Computed values

Task: estimate the HSE06+D3(BJ) result for a neutral Se vacancy in Zn4S3Se (Amm2) (48-atom cell).
Answer: calculated max. energy gap near EF 2.918 eV and calculated energy gap between occupied and unoccupied states 2.918 eV

Task: estimate the GGA-PBEsol result for I substituting for Te (next to 1 Hf and 2 Zr) in a sheet of HfZrNbTe6 (1 in 18) (remark: doubtful).
Answer: average DOS within approximately ±0.4 eV of the Fermi level 0.508 states/eV per atom

Q: What does HSE06@PBE give for a (100) slab of ordered Ga0.2Al0.8As (Imm2, #44) (t_film = 8.1 Å)?
A: The ionization potential is 5.69 eV.

Task: estimate the optB88-vdW result for a (110) slab of W2Cr5 (C2/m, #12) (t_film = 12.0 Å) (remark: doubtful).
Answer: average DOS within approximately ±0.2 eV of the Fermi level 0.952 states/eV per atom

Task: estimate the PET-OMat-S (machine-learned potential) result for a (11-20) slab of ordered Zr0.5Ti0.5N (P-6m2, #187) (t_film = 4.6 Å).
Answer: specific surface energy 2.10 J m⁻²

Task: estimate the GGA-PBE result for selenium at the fluorine position in CaF2 (Fm-3m, #225) (site fraction 1/16).
Answer: total spin moment ms of the cell 1 Bohr magnetons and maximum site-projected spin moment 0.796 Bohr magnetons

Q: What does GGA-PBEsol give for the (11-20) surface of SrCu2Ga (R-3m) (6.3 Å film)?
A: The E_vac − EF is 3.51 eV.

Q: What does GGA-PBE give for WReO6 (P4/mmm, #123)?
A: The average DOS within approximately ±0.4 eV of the Fermi level is 0.167 states/eV per atom.

Q: What does MACE-MPA-0 (machine-learned potential) give for NiPtSi (P-62m, #189)?
A: The formation energy is -0.56 eV/atom.

Task: estimate the PBE0@PBE result for the (11-20) surface of MgZnSe2 (P3m1) (8.3 Å film).
Answer: calculated band gap 3.99 eV

Q: What does r²SCAN give for Cd substituting for Al (site 3 of 4) in W3Al5 (Pmmm) (10% Cd)?
A: The cell parameter a is 3.792 Å, the length of lattice vector b is 4.147 Å, the lattice parameter c is 7.886 Å, the mean dopant–neighbour distance over the 12 closest atoms is 2.851 Å and the change in cell volume per atom is 3.159 %.

Q: What does r²SCAN give for a neutral hafnium vacancy defect in HfTa2NbC4 (Cmmm, #65) (calculated in a cell of 32 atoms)?
A: The average DOS within approximately ±0.4 eV of the Fermi level is 0.254 states/eV per atom.